Calculated properties

Task: estimate the DFT-r2SCAN result for Ta₂Nb₂Mo₃Pt (Pmmm).
Answer: average distance between Ta and its 8 nearest neighbours 2.787 Å

Q: What does DFT-r2SCAN give for W₃Ta₄Mo₅ (Imm2)?
A: The average distance between Ta and its 8 nearest neighbours is 2.774 Å.

Q: What does DFT-r2SCAN give for TaTi₂Ni₆Al₃ (Immm)?
A: The average distance between Ta and its 8 nearest neighbours is 2.550 Å.

Q: What does DFT-r2SCAN give for Ta5W (C2/m)?
A: The average distance between Ta and its 8 nearest neighbours is 2.851 Å.

Q: What does DFT-r2SCAN give for Ta₃NbMo₃Pt (Pmmm)?
A: The average distance between Ta and its 8 nearest neighbours is 2.778 Å.